First-principles data

CdPbSr₂Cl₈ [P2/m]
functional: r2SCAN+rVV10
calculated minimum direct energy gap: 4.42 eV
calculated Eg (with SOC): 3.70 eV

Ag2Te4O11 [P-1]
functional: r2SCAN
calculated minimum direct energy gap: 1.99 eV
calculated Eg (with SOC): 1.82 eV

ReLi₅O₅ [C2/m]
functional: r2SCAN
calculated minimum direct energy gap: 0.25 eV
calculated Eg (with SOC): 0.28 eV

PbLiF₃ [R3c]
functional: HSE06
calculated minimum direct energy gap: 5.67 eV
calculated Eg (with SOC): 5.30 eV
calculated SOC-corrected minimum direct gap: 5.30 eV